Calculated properties

Eu3Ta2O8 (I41/a) by r2SCAN => mass density 8.52 g cm⁻³, decomposition energy (negative if stable) 62 meV per atom, atomisation energy per atom 6.71 eV/atom
stannic sulfide (Fd-3m) by r²SCAN's bands fitted to HSE06's (with spin-orbit coupling) => band gap used in the calculation (HSE06 with spin-orbit coupling) 2.07 eV